First-principles data

When Ra₃Sr₃S₂O₄ (space group #2) is calculated with DFT (LDA), the electron effective mass is 0.55 m_0.
When wurtzite-kesterite Ag₂ZnSnS₄ is calculated with hybrid DFT (HSE06), the electron effective mass is 0.18 m_0.
We ran DFT-PBEsol on InAl2P2Sb (space group Cm) (remark: doubtful) and found that its electron effective mass is 0.35 m_0.
When ScTaO₄ (space group #30) is calculated with LAK, the electron effective mass is 1.58 m_0.
When AlSiO₃ (space group #162) is calculated with MS-B86bl, the electron effective mass is 1.09 m_0.
When Se₄I₄Br₃Cl (space group #1) is calculated with HSE06+D3(BJ), the electron effective mass is 1.17 m_0.
When Cu₄Zr₂Se₃S₃ (space group #8) is calculated with DFT-PBEsol (remark: doubtful: the gap is so narrow that the bands may be inverted), the electron effective mass is 0.63 m_0.
We ran r2SCAN+D3(BJ)-ATM on Sb4Se4BrCl3 (space group Cm) and found that its electron effective mass is 0.31 m_0.
When In₅AlP₆ (space group #156) is calculated with TASK, the electron effective mass is 0.16 m_0.
When HfIrCuSn (space group #119) is calculated with DFT (r2SCAN) (remark: doubtful: the gap is so narrow that the bands may be inverted), the electron effective mass is 1.55 m_0.
We ran DFT-PBEsol on K4H2ClBr (space group P2/m) and found that its electron effective mass is 0.47 m_0.
When BaAg₂SiSe₂S₂ (space group #42) is calculated with DFT-PBEsol, the electron effective mass is 0.18 m_0.
When KLiZnTe₂ (space group #119) is calculated with N12-SX, the electron effective mass is 0.19 m_0.
We ran DFT-PBEsol on Y₂Cu₂TeS₃ (space group #8) (remark: doubtful) and found that its electron effective mass is 0.43 m_0.
We ran DFT-PBEsol on Al5PAs4 (space group I-4m2) (remark: doubtful) and found that its electron effective mass is 0.32 m_0.
We ran DFT-PBEsol on Rb2MgZnSTe2 (space group Cm) and found that its electron effective mass is 0.22 m_0.
We ran r2SCAN+D4 on ZnCd₃In₂P₂N₈ (space group #1) and found that its electron effective mass is 0.21 m_0.
We ran DFT-PBEsol on Ac₂AlInTe₄ (space group #6) and found that its electron effective mass is 0.30 m_0.
We ran DFT-PBEsol on ZnHfO₃ (space group #161) and found that its electron effective mass is 0.39 m_0.
We ran DFT-PBEsol on Cs₂PoBr₅Cl (space group #107) and found that its electron effective mass is 0.44 m_0.
We ran DFT-PBEsol on NaTlS (space group #156) and found that its electron effective mass is 0.22 m_0.
When Ba₃SrTe₂Br₄ (space group #6) is calculated with GLLB-SC (remark: doubtful), the electron effective mass is 0.65 m_0.
We ran DFT (r2SCAN) on KCa₂InBr₆ (space group #146) and found that its electron effective mass is 0.73 m_0.
When Ti₂SnS₆ (space group #164) is calculated with DFT-PBEsol (remark: doubtful: the gap is so narrow that the bands may be inverted), the electron effective mass is 0.67 m_0.